formula  symmetry  theory  remark  energy of the lowest plasmon for the best-conducting or the mean polarisation [eV]
CoTi2NbS6  R-3  r2SCAN, for the best-conducting or the mean polarisation  above a zero of ε1 at 0.76 eV that is too damped to count  21.16